DFT results

dissociation of Ta(CH₃O)(NH)* into Ta(CH₃O)N* and H* on N-terminated ε-TaN(101̄1); harmonic transition-state theory on RPBE//rev-vdW-DF2; log10(k1/s⁻¹), forward step, T = 200 °C 4.6; log10(k1/s⁻¹), forward step, T = 300 °C 6.1; log10(k1/s⁻¹), forward step, T = 400 °C 7.1; log10 of the reverse rate constant in s⁻¹ at 300 °C, per site at unit coverages 0.5